Simulation summary

r2SCAN gives an O atom (bonded to 1 Ga and 2 Zn; 3.78 Å from the defect) at interstitial H (charge -1; as a hydroxyl; nearest metals Zn at 2.6 Å, Zn at 2.7 Å, In at 2.7 Å, Ga at 3.1 Å and Ga at 3.3 Å) in InGaZnO<sub>4</sub> in the amorphous phase (remark: such values missed their lab check; a learned potential made the glass; metals trap two of the electrons, and in HSE06 such forms are almost never as stable as charge +1; includes a lasting rearrangement of the glass) an oxygen-17 quadrupolar coupling C_Q of 4.94 MHz and an electric field gradient asymmetry parameter of 0.31.